Simulation summary

| Compound | Symmetry | System | Method | Remark | Result |
|---|---|---|---|---|---|
| Sr4NiPtCu2P4 | Imm2 | -2% biaxial strain in the (001) plane | DFT (r2SCAN) | - | lattice constant a 3.954 Å; lattice constant b 17.33 Å; lattice constant c 7.080 Å; density 5.855 g/cm³; mean distance to the nearest neighbour 2.575 Å; shortest distance from P to its first shell of neighbours 2.225 Å |
| Pt3Cu | I4/mmm | - | r2SCAN+rVV10 | - | energy of formation -0.09 eV per atom |
| MgMoIr2 | P4/mmm | - | PET-OMAD-S (machine-learned potential) | without LO-TO splitting | top optical phonon 317 cm⁻¹ |
| BaTiTa2O8 | P-3m1 | using the BaTiV2O8 cell parameters | hybrid DFT (HSE06) | without LO-TO splitting | top optical phonon 1095 cm⁻¹ |